Simulation summary

At the r²SCAN level, monoclinic CuCrZrS4 (Cm, monoclinic) shows a frequency of the highest phonon mode of 396 cm-1, a highest LO phonon frequency at Γ of 388 cm-1, a first moment of the normalized phonon density of states of 216 cm-1, a Debye characteristic temperature from the first moment of the phonon spectrum of 414 K, a maximum phonon gap of 0 cm-1 and a zero-point energy correction of 40.2 meV per atom.
According to r2SCAN+rVV10, tetragonal MgGa2Te4 (P-42m, tetragonal) has a frequency of the highest phonon mode of 285 cm-1, a highest LO phonon frequency at Γ of 285 cm-1, a first moment of the normalized phonon density of states of 137 cm-1, a Debye characteristic temperature from the first moment of the phonon spectrum of 264 K, a maximum phonon gap of 21 cm-1 and a zero-point energy correction of 25.6 meV per atom.
According to r²SCAN, ZnRhF7 (Imma) has a frequency of the highest phonon mode of 746 cm-1, a highest LO phonon frequency at Γ of 744 cm-1, a first moment of the normalized phonon density of states of 295 cm-1, a Debye characteristic temperature from the first moment of the phonon spectrum of 567 K, a maximum phonon gap of 86 cm-1 and a zero-point energy correction of 54.9 meV per atom.
At the r2SCAN+rVV10 level, orthorhombic Ba2TmInSe5 (Cmc2_1, orthorhombic) shows a frequency of the highest phonon mode of 252 cm-1, a highest LO phonon frequency at Γ of 252 cm-1, a first moment of the normalized phonon density of states of 118 cm-1, a Debye characteristic temperature from the first moment of the phonon spectrum of 225 K, a maximum phonon gap of 17 cm-1 and a zero-point energy correction of 21.9 meV per atom.
According to r²SCAN, triclinic CuAl3Se5 (P1, triclinic) has a frequency of the highest phonon mode of 426 cm-1, a highest LO phonon frequency at Γ of 423 cm-1, a first moment of the normalized phonon density of states of 200 cm-1, a Debye characteristic temperature from the first moment of the phonon spectrum of 383 K, a maximum phonon gap of 77 cm-1 and a zero-point energy correction of 37.1 meV per atom.
According to r²SCAN, rhombohedral CaIn2SnO6 (R3, rhombohedral) has a frequency of the highest phonon mode of 639 cm-1, a highest LO phonon frequency at Γ of 633 cm-1, a first moment of the normalized phonon density of states of 335 cm-1, a Debye characteristic temperature from the first moment of the phonon spectrum of 642 K, a maximum phonon gap of 17 cm-1 and a zero-point energy correction of 62.3 meV per atom.
According to r2SCAN+rVV10, monoclinic GeAs has a frequency of the highest phonon mode of 310 cm-1, a first moment of the normalized phonon density of states of 179 cm-1, a Debye characteristic temperature from the first moment of the phonon spectrum of 343 K, a maximum phonon gap of 13 cm-1, a zero-point energy correction of 33.3 meV per atom and a gravimetric heat capacity at constant volume (298 K) of 0.314 J g⁻¹ K⁻¹.
At the r²SCAN level, trigonal Ho2O2(CN2) (P-3m1, trigonal) shows a frequency of the highest phonon mode of 2234 cm-1, a highest LO phonon frequency at Γ of 2234 cm-1, a first moment of the normalized phonon density of states of 455 cm-1, a Debye characteristic temperature from the first moment of the phonon spectrum of 874 K, a maximum phonon gap of 718 cm-1 and a zero-point energy correction of 84.7 meV per atom.
At the r²SCAN level, Gd2S3-type Sc2O3 (Pnma, orthorhombic) shows a frequency of the highest phonon mode of 716 cm-1, a highest LO phonon frequency at Γ of 716 cm-1, a first moment of the normalized phonon density of states of 368 cm-1, a Debye characteristic temperature from the first moment of the phonon spectrum of 705 K, a maximum phonon gap of 0 cm-1 and a zero-point energy correction of 68.4 meV per atom.
At the r2SCAN+U level, epsilon-Fe2O3 shows a frequency of the highest phonon mode of 738 cm-1, a first moment of the normalized phonon density of states of 362 cm-1, a Debye characteristic temperature from the first moment of the phonon spectrum of 695 K, a maximum phonon gap of 0 cm-1, a zero-point energy correction of 67.4 meV per atom and a gravimetric heat capacity at constant volume (298 K) of 0.596 J g⁻¹ K⁻¹. In the lab, Fe2O3 (hematite, R-3c) shows a Debye temperature of 660 K (from elastic constants).
According to r²SCAN, rhombohedral La6PtO12 (R-3, rhombohedral) (remark: may be too low, without LO-TO splitting) has a frequency of the highest phonon mode of 627 cm-1.
According to r2SCAN+U+rVV10, monoclinic Tl2Mn3Cl8 (C2/m, monoclinic) has a frequency of the highest phonon mode of 285 cm-1, a highest LO phonon frequency at Γ of 283 cm-1, a first moment of the normalized phonon density of states of 136 cm-1, a Debye characteristic temperature from the first moment of the phonon spectrum of 262 K, a maximum phonon gap of 0 cm-1 and a zero-point energy correction of 25.4 meV per atom.
At the r2SCAN+rVV10 level, rhombohedral ZnC2S2O6F6 (R-3, rhombohedral) shows a frequency of the highest phonon mode of 1312 cm-1, a highest LO phonon frequency at Γ of 1311 cm-1, a first moment of the normalized phonon density of states of 519 cm-1, a Debye characteristic temperature from the first moment of the phonon spectrum of 995 K, a maximum phonon gap of 241 cm-1 and a zero-point energy correction of 96.4 meV per atom.
At the r2SCAN+rVV10 level, tetragonal BaGeAs2 (I-42d, tetragonal) shows a frequency of the highest phonon mode of 285 cm-1, a highest LO phonon frequency at Γ of 285 cm-1, a first moment of the normalized phonon density of states of 136 cm-1, a Debye characteristic temperature from the first moment of the phonon spectrum of 260 K, a maximum phonon gap of 19 cm-1 and a zero-point energy correction of 25.2 meV per atom.
According to r2SCAN+rVV10, monoclinic ZnSeO3·H2O (P2_1/c, monoclinic) has a frequency of the highest phonon mode of 3575 cm-1, a highest LO phonon frequency at Γ of 3575 cm-1, a first moment of the normalized phonon density of states of 689 cm-1, a Debye characteristic temperature from the first moment of the phonon spectrum of 1321 K, a maximum phonon gap of 1792 cm-1 and a zero-point energy correction of 128.1 meV per atom.
According to r²SCAN, monoclinic MgZn2(AsO4)2 (P2_1/c, monoclinic) has a frequency of the highest phonon mode of 931 cm-1, a highest LO phonon frequency at Γ of 931 cm-1, a first moment of the normalized phonon density of states of 391 cm-1, a Debye characteristic temperature from the first moment of the phonon spectrum of 751 K, a maximum phonon gap of 207 cm-1 and a zero-point energy correction of 72.8 meV per atom.
At the r²SCAN level, hexagonal MoN (P6_3/mmc, hexagonal) shows a frequency of the highest phonon mode of 615 cm-1, a first moment of the normalized phonon density of states of 367 cm-1, a Debye characteristic temperature from the first moment of the phonon spectrum of 704 K, a maximum phonon gap of 108 cm-1, a zero-point energy correction of 68.2 meV per atom and a gravimetric heat capacity at constant volume (298 K) of 0.344 J g⁻¹ K⁻¹.
According to r2SCAN+U, CeSiBO5 (P31) has a frequency of the highest phonon mode of 1159 cm-1, a highest LO phonon frequency at Γ of 1145 cm-1, a first moment of the normalized phonon density of states of 521 cm-1, a Debye characteristic temperature from the first moment of the phonon spectrum of 999 K, a maximum phonon gap of 27 cm-1 and a zero-point energy correction of 96.9 meV per atom.
According to r²SCAN, CaMn2Bi2 (P21/m) (remark: may be too low, without LO-TO splitting) has a frequency of the highest phonon mode of 199 cm-1.
At the r2SCAN+U level, monoclinic Sr2ErMoO6 (P2_1/c, monoclinic) shows a frequency of the highest phonon mode of 790 cm-1, a first moment of the normalized phonon density of states of 297 cm-1, a Debye characteristic temperature from the first moment of the phonon spectrum of 569 K, a maximum phonon gap of 87 cm-1, a zero-point energy correction of 55.2 meV per atom and a gravimetric heat capacity at constant volume (298 K) of 0.383 J g⁻¹ K⁻¹.
According to r²SCAN, tetragonal NbO(AsO4) (P4/n, tetragonal) has a frequency of the highest phonon mode of 1019 cm-1, a highest LO phonon frequency at Γ of 1019 cm-1, a first moment of the normalized phonon density of states of 418 cm-1, a Debye characteristic temperature from the first moment of the phonon spectrum of 802 K, a maximum phonon gap of 211 cm-1 and a zero-point energy correction of 77.8 meV per atom.
According to r2SCAN+rVV10, Cu3NbTe2Se2 (Cmm2) has a frequency of the highest phonon mode of 314 cm-1, a highest LO phonon frequency at Γ of 312 cm-1, a first moment of the normalized phonon density of states of 150 cm-1, a Debye characteristic temperature from the first moment of the phonon spectrum of 288 K, a maximum phonon gap of 57 cm-1 and a zero-point energy correction of 27.9 meV per atom.
At the r²SCAN level, hexagonal Sm3MnAlS7 (P6_3, hexagonal) shows a frequency of the highest phonon mode of 492 cm-1, a highest LO phonon frequency at Γ of 491 cm-1, a first moment of the normalized phonon density of states of 205 cm-1, a Debye characteristic temperature from the first moment of the phonon spectrum of 393 K, a maximum phonon gap of 67 cm-1 and a zero-point energy correction of 38.1 meV per atom.
According to r2SCAN+rVV10, trigonal Bi4MgTe7 (P-3m1, trigonal) has a frequency of the highest phonon mode of 234 cm-1, a highest LO phonon frequency at Γ of 234 cm-1, a first moment of the normalized phonon density of states of 91 cm-1, a Debye characteristic temperature from the first moment of the phonon spectrum of 174 K, a maximum phonon gap of 7 cm-1 and a zero-point energy correction of 16.9 meV per atom.